Crystal & Case & Method & Remark & Result \\
\hline
gaseous WCl4(OiPr)2⁺ & doublet, cation of: tetrachlorodiisopropoxotungsten & ωB97X-D3(BJ) & the ion is at best metastable & shortest center-to-ligand W-Cl distance 2.219 angstrom; longest W–Cl distance from the central atom to a ligand 2.472 angstrom; W–O distance (center to ligand) 1.794 angstrom; smallest Cl–W–Cl bond angle 62 °; maximum bond angle θ(Cl-W-Cl) 157 °; smallest ∠(Cl–W–O) 84 ° \\
gaseous WCl5(py)⁻ & triplet, anion of: pentachloro(pyridine)tungsten & ωB97X-D3(BJ) & - & shortest center-to-ligand W-Cl distance 2.360 angstrom; longest W–Cl distance from the central atom to a ligand 2.366 angstrom; interatomic distance d(W-N) 2.229 angstrom; smallest Cl–W–Cl bond angle 90 °; maximum bond angle θ(Cl-W-Cl) 174 °; smallest ∠(Cl–W–N) 87 ° \\